First-principles data

At the r2SCAN+U level, Mg2MnVO6 (P1) shows a mean Mn spin magnetic moment including the spin polarization it induces of 4 μB.
At the r2SCAN+rVV10 level, C14H14O6 (P-1) shows an electron effective mass for density of states calculations of 11 m₀, an effective density of states in the conduction band at 300 K of 9e+20 per cm³, an energy separation to the next conduction band of 0.17 eV, a hole eff. mass of 4.2 m₀, a hole density-of-states effective mass of 4.5 m₀ and a valence band effective density of states Nv at 300 K of 2.4e+20 per cm³.
According to r2SCAN+rVV10, Rb3Sm2ErTe6 (C2/m) has an electron effective mass for density of states calculations of 1.3 m₀, an effective density of states in the conduction band at 300 K of 3.9e+19 per cm³, an energy separation to the next conduction band of 0.21 eV, a hole eff. mass of 0.53 m₀, a hole density-of-states effective mass of 1.0 m₀ and a valence band effective density of states Nv at 300 K of 2.7e+19 per cm³.
At the r2SCAN+U level, CsInNpBr6 (P312) shows an E_VBM − E_VBM(opposite spin) of 0.07 eV and a conduction band edge splitting ΔEc between spin channels of 0.84 eV.
According to DFT-r2SCAN, HfTi4Ru5 (P4/mmm) has a V/N of 15 Å3/atom.
At the r2SCAN+rVV10 level, YAuSnTe3 (Cmcm) shows an unscreened plasma frequency of 0.26 eV, a r.m.s. Fermi speed of 2.22 ×10⁵ m/s, a lowest Drude plasma frequency of 0.23 eV and a maximum plasma energy ħω_p of 0.31 eV.
At the DFT-r2SCAN level, Na4CrIr3S8 (R-3m) shows a splitting between the top valence band and the next same-spin band of 0.00 eV.
According to r2SCAN+rVV10, CdPSe2S (C2/m) has an average Cd Bader charge of 0.90 e, an average P Bader charge of 0.73 e, an average Se Bader charge of -0.42 e and an average S Bader charge of -0.78 e.
According to DFT-r2SCAN, MgRh4CuGa2 (P4/mmm) has a 4d-projected local density of states at the Fermi level per eV per rhodium atom of 0.74, a 3d-projected local density of states at the Fermi level per eV per copper atom of 0.52, a 4s-projected local density of states at the Fermi level per eV per gallium atom of 0.038 and a 4p-projected local density of states at the Fermi level per eV per gallium atom of 0.17.
At the r2SCAN+U level, Ba2Mn(BO3)2 (C2/m) shows a splitting between the top valence band and the next same-spin band of 0.38 eV.
At the DFT-r2SCAN level, Ta6W5Al (Immm) shows an imaginary dielectric function ε2 (interband only) at 3 eV of 18 and an imaginary dielectric function ε2 (interband only) at 5 eV of 18.
According to DFT-r2SCAN, La2Zn4GaAl3 (P-4m2) has a real part of the dielectric function at 633 nm of -0.34 and an imaginary part of the relative permittivity at 633 nm of 28.
According to DFT-r2SCAN, LiAcBiH (P3m1) has an average Li Bader charge of 0.85 e, an average Ac Bader charge of 1.78 e, an average Bi Bader charge of -1.87 e and an average H Bader charge of -0.76 e.
At the DFT-r2SCAN level, Sr2Au17 (R-3m) shows a ratio of absorption cross-section to particle volume for a small sphere suspended in water at wavelengths of 400 to 700 nm of 27 μm²/μm³ and a ratio of absorption cross-section to particle volume for a small sphere suspended in water at wavelengths of 700 to 1350 nm of 3.5 μm²/μm³.
At the DFT-r2SCAN level, NiAu6Zn12 (R-3m) shows an imaginary dielectric function ε2 (interband only) at 0.5 eV of 107, an imaginary dielectric function ε2 (interband only) at 0.75 eV of 73, an imaginary dielectric function ε2 (interband only) at 1 eV of 45, an imaginary dielectric function ε2 (interband only) at 1.25 eV of 34, an imaginary dielectric function ε2 (interband only) at 1.5 eV of 35 and an imaginary dielectric function ε2 (interband only) at 2 eV of 32.
According to DFT-r2SCAN, Ra2EuUO6 (P21/c) has a DOS(EF) (with SOC) of 1.06 per eV per atom.
According to DFT-r2SCAN, Rb3LaAc2O6 (C2/m) has an electron effective mass for density of states calculations of 0.69 m₀, an effective density of states in the conduction band at 300 K of 1.4e+19 per cm³, an energy separation to the next conduction band of 0.75 eV, a hole eff. mass of 1.6 m₀, a hole density-of-states effective mass of 4.4 m₀ and a valence band effective density of states Nv at 300 K of 2.3e+20 per cm³.
According to r2SCAN+U, CaTiV(PO4)3 (Cc) has a dNN(P–O) of 1.50 Å, a dNN(Ti–O) of 1.89 Å, a dNN(V–O) of 1.93 Å and a dNN(Ca–O) of 2.35 Å.
According to DFT-r2SCAN, BaCaPdSi3 (Fmmm) has a worst-axis ρ0λ of 66.0 ×10⁻¹⁶ Ω m².
According to r2SCAN+rVV10, AgP15 (P-1) has an elastic modulus c45 of 2.4 GPa, an elastic modulus c46 of -3.2 GPa and an elastic modulus c56 of -2.3 GPa.
According to DFT-r2SCAN, Ca2PdAuAl4 (Amm2) has a modulus of rigidity of 41.7 GPa, a Young's modulus of 102 GPa, a Poisson's ratio (μ) of 0.23, a D_calc of 5.08 g cm⁻³, a bulk modulus of elasticity of 57.2 GPa and an AU of 0.84.
At the DFT-r2SCAN level, Zr2Ag4Zn3 (Fmmm) shows a real part of the dielectric function at 633 nm of -3.9 and an imaginary part of the relative permittivity at 633 nm of 16.
At the DFT-r2SCAN level, Mg3Pd2AgIn3 (P-62m) shows a V/N of 19 Å3/atom.
According to r2SCAN+rVV10 shifted to the HSE06 gap, B1 TlCl has a threshold energy for direct absorption of 10 per micrometer of 4.04 eV, a direct absorption coefficient at 589 nm of 0.00 per μm and a limiting efficiency of a 0.5-micrometre-thick solar cell based on the direct absorption spectrum of 4.0 %.